Oxygen-site sulfur complexed with oxygen-site sulfur in monoclinic HfO<sub>2</sub> (charge +1, spin 1/2, on the O site with 3 Hf at a mean 2.08 Å and the O site with 3 Hf at a mean 2.08 Å, about C1 symmetry, nucleus: O with 4 Hf at 2.14 to 2.26 Å, 2.97 Å from the atom with the most spin) was studied in r²SCAN on HSE06 geometries (remark: this charge is never the stable one; in a test radical the isotropic part was over 25% off the all-electron value), where its isotropic hyperfine parameter a for ¹⁷O equals -10.3 MHz and its ¹⁷O anisotropic hfi parameter (A∥ − a)/2 equals -2.65 MHz. Within PBE0-D3(BJ)/SMD//B3LYP-D4, the aqueous oxidation of the Ge-Si bond of Ge(OH)2-Si on an edge of a ten-atom cage cut from silicon and capped with H, as on a (100) face, with Si elsewhere (a cluster model of SiGe) by peracetic acid (3 additional explicit water molecules, 1 M etchant, stepwise oxidation) (remark: this method missed its lab check) is found to have a ΔG(separated reactants → reactant complex) at 25 °C of 7.3 kJ/mol, a Gibbs free energy change at 25 °C from the separated reactants to transition state 1 (Si-O bond-forming step) of 91.4 kJ/mol, an intermediate Gibbs free energy w.r.t. reactants at infinite separation (unbroken bond, 25 °C) of 72.3 kJ/mol, a Gibbs energy of the second transition state relative to the separated reactants (Ge-O forms, Ge-Si breaks and O-O breaks, 25 °C) of 77.2 kJ/mol and a relative free energy of the product complex (PC) at 25 °C, with the sum of the isolated reactants set to zero of -408.9 kJ/mol. GaN(0001), with three F for every four top Ga atoms, after adsorbing 3.8 HF per nm² (1.05 nm² cell) was studied in r²SCAN+rVV10 (remark: a rebuilt layer, which a real surface needn't reach; the polar slab has an unscreened field), where its valence band maximum of the slab's upper half relative to vacuum equals -7.63 eV and its lowest empty level of the top half of the slab, measured from vacuum equals -5.04 eV. Within optB86b-vdW on r²SCAN geometries, bismuth diffusing by the vacancy mechanism in NiSi<sub>2</sub> in Fm-3m (substitutional on the Si site, paired with V_Si) (remark: not checked against measurements; an upper bound; activation energies built on it missed their lab check) is found to have a migration energy for three-dimensional diffusion of 1.43 eV and a highest saddle-point energy for solute jumps, relative to the most stable solute–vacancy pair of 0.47 eV. The Ru-N pair (Ru on Mo's site and interstitial N) in Mo in Im-3m (108-site supercell, 2.17 Å apart, sharing 4 host neighbours, N beside 5 Mo) was studied in PBEsol on rescaled r²SCAN geometries (remark: not checked against measurements; the interaction reaches far, so further shells and periodic images may matter), where its E<sub>b</sub> (positive if bound) equals -0.132 eV. Within TASK on r²SCAN+rVV10 geometries, a zero-bias junction of FE ZrO<sub>2</sub>(001) (Pca2_1) with Ti-terminated TiN(111) on both sides (8 cation planes thick, rock-salt TiN strained to fit the film, abrupt single-domain model, polarization counted from cubic fluorite, with 1 O removed for each outermost cation at its top interface, polarized toward the top interface) (remark: not checked against measurements; a band edge is near the Fermi level in r2SCAN+rVV10, so carriers may spill into the film; the film became distorted at an interface) is found to have an out-of-plane electric field in the film (negative when opposite to the polarization) of -5.9 MV/cm. Within DD-r²SCAN + one-dimensional multiphonon theory with HSE06 coupling, silicon-site gold in zinc blende Si<sub>0.5</sub>Ge<sub>0.5</sub> (ordered-alloy cell, N↑ − N↓ equivalent to 2 μB with defect charge +1 and 1 μB with defect charge 0) (remark: the spin is unsure; a lower electronic state was found; from an extrapolated curve; such values missed their lab check badly, and real capture can be far faster) is found to have a direct MPE hole capture cross section at 300 K (initial charge 0) of 3.3e-14 cm². An A-step kink (close-packed edge, square microfacet) on (111) terraces of Ni in Fm-3m (from the unreconstructed (659) vicinal surface, kink spacing 8.6 Å, terrace width 8.1 Å) was studied in DFT (PBEsol) (remark: the same calculation in r2SCAN+rVV10 missed its lab check), where its E<sub>kink</sub> equals 188 meV, its estimated mean kink–kink distance for noninteracting thermal kinks at T = 25 °C equals 180 nm, its estimated mean kink–kink distance for noninteracting thermal kinks at T = 200 °C equals 12 nm and its estimated mean kink–kink distance for noninteracting thermal kinks at T = 400 °C equals 3.3 nm. Within DFT (PBEsol), GaN with dual cation substitution by Mg (16.7%) and Ti (16.7%) in the layered-hexagonal (h-BN-type) phase, layers held planar (on a wurtzite-phase (0001) template at 0% epitaxial strain, single quasirandom Ga<sub>32</sub>Mg<sub>8</sub>Ti<sub>8</sub>N<sub>48</sub> supercell) (remark: not checked against measurements) is found to have a lattice parameter a of 3.233 Å and a lattice constant c of 4.804 Å. Within HSE06 hybrid DFT, Mg on In's site next to Zr on In's site in bixbyite In2O3 in Ia-3 (charge +1, spin 1/2, on the In site with 6 O at a mean 2.18 Å and the In site with 6 O at a mean 2.19 Å, about C1 symmetry, nucleus: O with 4 In at 2.13 to 2.32 Å, 2.66 Å from the atom with the most spin) is found to have a smallest-magnitude principal value of the ¹⁷O hyperfine tensor of 3.37 MHz, an oxygen-17 hyperfine interaction tensor eigenvalue with the middle absolute value of 3.80 MHz, a largest-magnitude principal value of the ¹⁷O hyperfine tensor of -56.4 MHz and a core contribution to the ¹⁷O Fermi contact term of 17.4 MHz. Within B3LYP-D4/C-PCM, the second transition state in the aqueous cleavage of the Si-O bond of SiF3-OSiH3 (a cluster model of SiO2) by F⁻ (1 further explicit water, etchant at 1 mol/L, associative path; at this point: Si-F forms and H transfer) is found to have a r(Si–O_leaving) of 1.654 Å, an imaginary frequency (absolute value) of 351 1/cm, an interatomic distance r(Si-F) for the developing bond of 2.360 Å and an angle between the incoming and leaving groups at the reaction center of 166 deg. Within r²SCAN+rVV10//rev-vdW-DF2, H<sub>2</sub> on NH-precovered Ru(0001) (9.8 NH/nm²) (A = 1.02 nm²) (remark: the same calculation in rev-vdW-DF2 missed its lab check on clean surfaces; it may split as it lands; it binds differently on the clean surface) is found to have a coverage-induced change in adsorption energy from the clean surface (positive if weaker) of 0.57 eV.